Simulation summary

According to r2SCAN+rVV10, the Ta (110)/NbAs (001) interface (remark: the work of separation and contact potential missed their lab checks) has a work of separation W_sep of 3.74 J m⁻² and a work function of the film minus that of the substrate of 0.47 eV.
At the r2SCAN+rVV10 level, P63/mmc Zr2InN(0001) on Fd-3m Si(111) (remark: this method failed a lab check: work of separation) shows a work of separation W_sep of 3.41 J m⁻².
At the r2SCAN+rVV10 level, Ag(111) on ReO3(110) (rhenium trioxide structure) shows a work of separation W_sep of 0.49 J m⁻², a work of adhesion W_ad (at most 2γ_metal) of 0.49 J m⁻², an equilibrium contact angle of 127 degrees and a metal–substrate distance of 2.31 Å.
At the r2SCAN+rVV10 level, the NbSe3 (001)/GeAsSe (001) interface (remark: this method failed a lab check: work of separation) shows a work of separation W_sep of 0.26 J m⁻².
At the r2SCAN+rVV10 level, R-3c IrF3(0001) on P3121 GaAsO4(0001) shows a work of separation W_sep of 2.15 J m⁻².
According to r2SCAN+rVV10, the ThNi2 (0001)/ScTaO4 (010) interface (remark: this method failed a lab check: work of separation) has a work of separation W_sep of 1.15 J m⁻².
At the r2SCAN+rVV10 level, Fd-3m C(110) on P-6m2 InSe(0001) shows a work of separation W_sep of 0.33 J m⁻² and an interfacial dipole shift of -0.05 eV.
At the r2SCAN+rVV10 level, the Cu3Sn (100)/ScB12 (111) interface shows a work of separation W_sep of 2.59 J m⁻² and a work function of the film minus that of the substrate of -0.96 eV.
At the r2SCAN+rVV10 level, the Ba2BiSbO6 (01-12)/Cu2CdGeTe4 (001) interface shows a work of separation W_sep of 0.75 J m⁻² and an interfacial dipole shift of -2.06 eV.
According to r2SCAN+rVV10, the NiSb (0001)/Zn3P2 (101) interface (remark: this method failed a lab check: work of separation) has a work of separation W_sep of 1.75 J m⁻².
At the r2SCAN+rVV10 level, the CuS (0001)/AlF3 (10-11) interface (remark: this method failed a lab check: work of separation) shows a work of separation W_sep of 0.19 J m⁻².
At the r2SCAN+rVV10 level, the TiGe2 (010)/SiO2 (101) [I-42d] interface (remark: this method failed a lab check: work of separation) shows a work of separation W_sep of 0.92 J m⁻².
At the r2SCAN+rVV10 level, the hexagonal BN (0001)/AgLaOS (001) interface shows a work of separation W_sep of 0.23 J m⁻² and an interfacial dipole shift of -1.90 eV.
At the r2SCAN+rVV10 level, the ZrRu (100)/NbP (001) interface (remark: the work of separation and contact potential missed their lab checks) shows a work of separation W_sep of 4.08 J m⁻² and a work function of the film minus that of the substrate of -0.51 eV.
According to r2SCAN+rVV10, the NbP (001)/ZrMo2 (100) interface (remark: the work of separation and contact potential missed their lab checks) has a work of separation W_sep of 3.80 J m⁻² and a work function of the film minus that of the substrate of 0.66 eV.
According to r2SCAN+rVV10, the W2C (111)/NbAs (001) interface (remark: the work of separation and contact potential missed their lab checks) has a work of separation W_sep of 2.93 J m⁻² and a work function of the film minus that of the substrate of -0.23 eV.